| Compound | Symmetry | Theory | Effective mass of electrons [m_e] |
|---|---|---|---|
| B2CS | I-42d, #122 | DFT-HSE06 | 0.35 |
| CaZrRhAl | F-43m, #216 | TASK | 0.29 |
| MgZnY4O8 | F-43m, #216 | DFT-HSE06 | 0.42 |
| Cd4HgS2Se3 | R3m, #160 | r2SCAN+rVV10 | 0.07 |